| compound | system | method | remark | quadrupole coupling C_Q of ⁷¹Ga [MHz] | field-gradient asymmetry η |
|---|---|---|---|---|---|
| amorphous InGaZnO4 of low density (5.53 g/cm³) | Ga atom (bonded to 4 O at 1.84 to 1.92 Å), defect-free, quenched sample 4 | r²SCAN | such values missed their lab check; a learned potential made the glass | 13.3 | 0.44 |